Calculated properties

## beta-silicon nitride, point defect P_Si, charge state -1
r2SCAN results
average Bader charge of 3 N atoms 1.6 Å from the defect center: -2.20 e
atoms-in-molecules (AIM) charge of one nitrogen atom 2.5 Å from the defect's center: -2.21 e
average Bader charge of 6 Si atoms 2.9 Å from the defect center: 3.08 e
atoms-in-molecules (AIM) charge of one nitrogen atom 3.0 Å from the defect's center: -2.30 e
atoms-in-molecules (AIM) charge of one silicon atom 3.5 Å from the defect's center: 3.07 e
atoms-in-molecules (AIM) charge of one nitrogen atom 3.6 Å from the defect's center: -2.31 e

## wurtzite gallium nitride [P6₃mc], (Nᵢ–P_N) defect complex, charge state +1
r2SCAN results
atoms-in-molecules (AIM) charge of one nitrogen atom 3.9 Å from the defect's center: -1.59 e
atoms-in-molecules (AIM) charge of one gallium atom 5.0 Å from the defect's center: 1.60 e

## α-cristobalite SiO2(101) with 4.9 single silanols per nm², N atom (in C6H18N3Sn; bonded to 2 C and Sn) of the adsorbed product of the step O-H* + Sn(NMe2)4 → O-Sn(NMe2)3* + HNMe2, coverage 0.61 per nm²
r2SCAN on r2SCAN+rVV10 geometries results
remark: the product may have lower forms
ground-state partial charge on N from Bader analysis: -1.27 e
Q_Bader of N (final state, incl. core-hole charge): -1.18 e
adsorbate Bader electron gain in the core-hole state (overstates charge transfer): 0.11

## AlN(0001) with a 3:4 ratio of adsorbed F to top-layer Al, surface N atom (bonded to 4 Al; 2.5 Å below the surface's top heavy atom; one of 5 alike)
r2SCAN on r2SCAN+rVV10 geometries results
remark: the slab has an unscreened polarization field
ground-state partial charge on N from Bader analysis: -2.37 e
Q_Bader of N (final state, incl. core-hole charge): -1.74 e
spread of initial-state N 1s binding-energy shifts over like sites (maximum minus minimum): 0.11 eV